DFT results

Formula & System & Functional & Remark & Transition level above valence band of 4H-SiC (+1/0) [eV] & Transition level above valence band of 4H-SiC (0/-1) [eV] \\
\hline
an O vacancy with added N near the interface of SiO2 on the polar faces of 4H-SiC & 0.7 Å into the amorphous SiO2 from interface 2, the C face, (000-1), of 4H-SiC against SiO2 & HISS & one site in one model; the same calculation in HSE06 missed its lab check & 0.88 & 2.42 \\